DFT results

When the gas-phase ion-pair formation e⁻ + Ni(OH)(dmap) → Ni(OH)⁻ + dmap⁺ (rearranged) + e⁻ (dmap: 1-dimethylamino-2-propoxo) is calculated with ωB97M-V//ωB97X-D3(BJ) (remark: not checked against measurements; a ground state's spin is unsure), the reaction threshold energy from thermochemistry at 0 K is 7.76 eV. When the gas-phase dissociative electron attachment e⁻ + Zr(SiH3)(NMe2)3 → Zr(NMe2)3⁻ + SiH3 is calculated with ωB97M-V//ωB97X-D3(BJ) (remark: not checked against measurements), the reaction threshold energy from thermochemistry at 0 K is 2.84 eV.